1. amorphous In-Ga-Zn oxide (In:Ga:Zn = 2:3:1), In atom (bonded to 6 O at 2.09 to 2.26 Å), defect-free, quenched sample 2: r2SCAN with semicore states (remark: such values missed their lab check, which had only other elements; a learned potential made the glass) quadrupole coupling C_Q of ¹¹⁵In -53 MHz
2. amorphous InGaZnO4 (cooled at 3 K/ps), In atom (bonded to 5 O; 2.60 Å from the defect) at interstitial H (charge +1; as a hydroxyl; nearest metals Ga at 2.4 Å, In at 2.6 Å, Zn at 2.7 Å, Zn at 2.7 Å and Ga at 2.9 Å): LAK on r2SCAN geometries (remark: such values missed their lab check, which had only other elements; a learned potential made the glass) quadrupole coupling C_Q of ¹¹⁵In -275 MHz
3. amorphous In-Ga-Zn oxide (In:Ga:Zn = 3:1:1), In atom (bonded to 6 O at 2.06 to 2.35 Å), defect-free, quenched sample 2: LAK on r2SCAN geometries (remark: such values missed their lab check, which had only other elements; a learned potential made the glass) quadrupole coupling C_Q of ¹¹⁵In -257 MHz
4. a-In-Ga-O (cation ratio In:Ga = 3:1), In atom (bonded to 7 O; to 6 O without the defect; 3.54 Å from the defect) at interstitial H (charge -1; as a hydroxyl; nearest metals In at 2.6 Å, In at 2.6 Å, In at 2.6 Å, In at 2.8 Å and In at 3.1 Å): LAK on r2SCAN geometries (remark: such values missed their lab check, which had only other elements; a learned potential made the glass; it may ionize in a larger cell; metals trap two of the electrons, and in HSE06 such forms are almost never as stable as charge +1; includes a lasting rearrangement of the glass) quadrupole coupling C_Q of ¹¹⁵In 155 MHz
5. a-In–Ga–Zn–O with cation ratio In:Ga:Zn = 3:1:2, In atom (bonded to 5 O; 3.56 Å from the defect) at an O vacancy (charge +2; the missing O was bonded to 1 In, 1 Ga and 2 Zn; nearest metals Zn at 2.0 Å, Zn at 2.3 Å, In at 2.6 Å, Ga at 2.6 Å and In at 3.3 Å): r²SCAN (remark: such values missed their lab check, which had only other elements; a learned potential made the glass) quadrupole coupling C_Q of ¹¹⁵In 198 MHz, field-gradient asymmetry η 0.86
6. a-In–Ga–Zn–O with cation ratio In:Ga:Zn = 10:1:1, In atom (bonded to 6 O; 3.86 Å from the defect) at an O vacancy (charge 0; the missing O was bonded to 3 In; nearest metals In at 1.5 Å, In at 1.9 Å, In at 2.6 Å, In at 3.0 Å and In at 3.5 Å): HSE06 on r2SCAN geometries (remark: such values missed their lab check, which had only other elements; a learned potential made the glass) quadrupole coupling C_Q of ¹¹⁵In -155 MHz
7. am-In₂O₃, In atom (bonded to 5 O; 3.35 Å from the defect) at an O vacancy holding one H (charge +1; as H on metal; the missing O was bonded to 3 In; nearest metals In at 1.9 Å, In at 2.3 Å, In at 2.4 Å, In at 3.4 Å and In at 4.0 Å): r²SCAN (remark: such values missed their lab check, which had only other elements; a learned potential made the glass; the sign means little, as η is near 1) quadrupole coupling C_Q of ¹¹⁵In 182 MHz, field-gradient asymmetry η 0.97
8. a-In–Ga–Zn–O with cation ratio In:Ga:Zn = 4:2:3, In atom (bonded to 6 O; 3.83 Å from the defect) at interstitial H (charge -1; as H on metal; nearest metals In at 1.9 Å, In at 1.9 Å, Ga at 2.8 Å, Ga at 2.9 Å and In at 3.2 Å): LAK on r2SCAN geometries (remark: such values missed their lab check, which had only other elements; a learned potential made the glass; usually not the lowest form at this charge) quadrupole coupling C_Q of ¹¹⁵In -99 MHz
9. a-In–Ga–Zn–O with cation ratio In:Ga:Zn = 4:1:1, In atom (bonded to 5 O at 2.05 to 2.31 Å), defect-free, quenched sample 1: r2SCAN with semicore states (remark: such values missed their lab check, which had only other elements; a learned potential made the glass) quadrupole coupling C_Q of ¹¹⁵In 253 MHz
10. a-In-Zn-O (cation ratio In:Zn = 2:1), In atom (bonded to 6 O; 3.87 Å from the defect) at an O vacancy holding one H (charge -1; as H on metal; the missing O was bonded to 3 In and 1 Zn; nearest metals Zn at 1.8 Å, In at 1.8 Å, In at 2.2 Å, Zn at 2.9 Å and In at 3.2 Å): HSE06 on r2SCAN geometries (remark: such values missed their lab check, which had only other elements; a learned potential made the glass; it may ionize in a larger cell; metals trap two of the electrons, and in HSE06 such forms are almost never as stable as charge +1) quadrupole coupling C_Q of ¹¹⁵In 241 MHz
11. a-In–Ga–Zn–O with cation ratio In:Ga:Zn = 2:1:2, In atom (bonded to 6 O; 3.47 Å from the defect) at an O vacancy (charge +2; the missing O was bonded to 1 In and 2 Ga; nearest metals Ga at 2.6 Å, In at 2.7 Å, Ga at 2.8 Å, Zn at 3.3 Å and Ga at 3.3 Å): HSE06 on r2SCAN geometries (remark: such values missed their lab check, which had only other elements; a learned potential made the glass) quadrupole coupling C_Q of ¹¹⁵In -156 MHz
12. amorphous In-Ga-Zn oxide (In:Ga:Zn = 5:1:6), In atom (bonded to 4 O; 3.19 Å from the defect) at an O vacancy holding two H (charge 0; as two H on metals; the missing O was bonded to 2 In and 1 Ga; nearest metals Ga at 1.8 Å, In at 2.1 Å, Zn at 3.0 Å, In at 3.2 Å and Zn at 3.4 Å): LAK on r2SCAN geometries (remark: such values missed their lab check, which had only other elements; a learned potential made the glass; includes a lasting rearrangement of the glass) quadrupole coupling C_Q of ¹¹⁵In -176 MHz